Simulation summary

formula	symmetry	system	method	remark	result
SnGe7SeTe7	P1	Sb substituting for Ge (site 4 of 7), 1 in 14	HSE	-	computed largest gap near EF 0.290 eV; computed HOMO-LUMO gap 0.000 eV
SrGaN	P4/nmm	(110) face, 10.7 Å film	r²SCAN	-	workfunction 2.91 eV
CuHg2InSe4	Cm	neutral In vacancy, 32-atom cell, from the pure elements	OFR2	doubtful: it includes the strain energy of another functional's geometry	energy of formation 2.74 eV
Ta3MoS7Se	R3m	neutral tantalum-site vacancy (site 3 of 3), 36-atom cell	r²SCAN+D3(BJ)	-	density of electronic states g(E) within roughly 0.4 eV on either side of the Fermi level 0.496 states/eV per atom
InGa6N7	R3	neutral nitrogen self-interstitial, 28-atom cell	AM05	-	net spin magnetization integrated over the cell 1 μ_B; largest local spin magnetic moment μ_spin 0.354 μ_B
SbSeCl	C2/m	-	r²SCAN+D3(BJ)-ATM	-	atomic volume 27.8 Å³/atom
PtSi2	Pnnm	(100) surface, 11.3 Å film	TM	-	density of electronic states g(E) within roughly 0.2 eV on either side of the Fermi level 0.500 states/eV per atom
CoPtNi3Cu2Al7	Amm2	-	PET-OMat-S (machine-learned potential)	-	modulus of rigidity (Hill average) 58.79 GPa; aggregate Young's modulus Y (VRH) 156.0 GPa; frequency of the highest optical mode at Γ in the computed cell 352.6 cm⁻¹; ΔH_mix relative to Co2Ni3Cu2Al7 (Amm2) and Pt2Ni3Cu2Al7 (Amm2) 3.174 meV per atom; Poisson's ratio νH in the Hill approximation 0.327; polycrystalline longitudinal sound velocity 5.735 km/s
ThCrS3	Pnma	(001) face, 8.8 Å film	HISS	not the ground state; doubtful: it includes the strain energy of another functional's geometry	surface energy σ 0.60 J m-2
Ti6CoCu5	Cmm2	-	r²SCAN+rVV10	-	density of electronic states g(E) within roughly 0.4 eV on either side of the Fermi level 0.720 states/eV per atom
BaAu2BiSb	P4/nmm	-	HSE	-	computed band gap Eg 0.00 eV
Y5PtZn4	P4/mmm	(110) face, 10.0 Å film	GGA-PBEsol	-	surface energy σ 1.19 J m-2